First-principles data

With r²SCAN, we obtain for ErZnSn2 in P4/nmm, #129 a Sn 5p orbital occupancy per atom of 2.9 and a barycentre of the filled part of the Sn 5p band referenced to the Fermi energy of -2.84 eV.
Calculations on C6H9ClN4O5 in P-1, #2 with r²SCAN+rVV10 yield a N 2p orbital occupancy per atom of 3.3, a centroid of the occupied N 2p PDOS (E_VBM = 0) of -6.16 eV, a Cl 3p orbital occupancy per atom of 1.4 and a centroid of the occupied Cl 3p PDOS (E_VBM = 0) of -8.93 eV.
Calculations on TlCrAsO6 in C2, #5 with r²SCAN yield an As 4s orbital occupancy per atom of 0.7, a centroid of the occupied As 4s PDOS (E_VBM = 0) of -10.06 eV, an As 4p orbital occupancy per atom of 1.1, a centroid of the occupied As 4p PDOS (E_VBM = 0) of -6.32 eV, an O 2p orbital occupancy per atom of 4.9 and a centroid of the occupied O 2p PDOS (E_VBM = 0) of -3.70 eV.
Calculations on Cu3(SeO3)2F2 in C2/m, #12 with r²SCAN+U+rVV10 yield a Cu 3d orbital occupancy per atom of 9.2, a centroid of the occupied Cu 3d PDOS (E_VBM = 0) of -2.98 eV, a Se 4p orbital occupancy per atom of 2.1, a centroid of the occupied Se 4p PDOS (E_VBM = 0) of -4.90 eV, an O 2p orbital occupancy per atom of 4.9 and a centroid of the occupied O 2p PDOS (E_VBM = 0) of -3.07 eV.
Calculations on Sc2TeS2 in Immm, #71 with r²SCAN+rVV10 yield a Sc 3d orbital occupancy per atom of 1.7, a Te 5s orbital occupancy per atom of 1.7, a centroid of the occupied Te 5s PDOS (E_VBM = 0) of -10.40 eV, a Te 5p orbital occupancy per atom of 4.7, a centroid of the occupied Te 5p PDOS (E_VBM = 0) of -1.78 eV and a S 3p orbital occupancy per atom of 4.8.
Calculations on Ba2ZnSb2 in Cmc21, #36 with r²SCAN+rVV10 yield a Sb 5p orbital occupancy per atom of 4.8 and a centroid of the occupied Sb 5p PDOS (E_VBM = 0) of -1.60 eV.
With r²SCAN+rVV10, we obtain for C14H14N4O3 in P-1 a N 2p orbital occupancy per atom of 2.8 and a centroid of the occupied N 2p PDOS (E_VBM = 0) of -6.09 eV.
With r²SCAN, we obtain for SrCaPd2 in Fm-3m, #225 a Pd 4d orbital occupancy per atom of 9.7 and a barycentre of the filled part of the Pd 4d band referenced to the Fermi energy of -2.44 eV.
Calculations on CrRuPt2 in P4/mmm, #123 with r²SCAN yield a Cr 3d orbital occupancy per atom of 4.9, a barycentre of the filled part of the Cr 3d band referenced to the Fermi energy of -2.33 eV, a Ru 4d orbital occupancy per atom of 7.2, a barycentre of the filled part of the Ru 4d band referenced to the Fermi energy of -2.74 eV, a Pt 5d orbital occupancy per atom of 8.8 and a barycentre of the filled part of the Pt 5d band referenced to the Fermi energy of -4.19 eV.
With r²SCAN, we obtain for BaLa2Zn6 in P6/mmm, #191 a Zn 3d orbital occupancy per atom of 10 and a barycentre of the filled part of the Zn 3d band referenced to the Fermi energy of -7.27 eV.
With r²SCAN, we obtain for K4MgH6 in P4/mnc, #128 a K 3p orbital occupancy per atom of 6.0, a centroid of the occupied K 3p PDOS (E_VBM = 0) of -13.24 eV, a H 1s orbital occupancy per atom of 1.6 and a centroid of the occupied H 1s PDOS (E_VBM = 0) of -0.93 eV.
Calculations on CoRh3 in P-6m2, #187 with r²SCAN yield a Co 3d orbital occupancy per atom of 7.6, a barycentre of the filled part of the Co 3d band referenced to the Fermi energy of -2.86 eV, a Rh 4d orbital occupancy per atom of 8.2 and a barycentre of the filled part of the Rh 4d band referenced to the Fermi energy of -3.12 eV.